{"formula": "orthorhombic MgCdZnO₃", "sg": "#44", "xc": "rev-vdW-DF2", "direction-averaged hole mass mh (harmonic mean) [m0]": 0.588}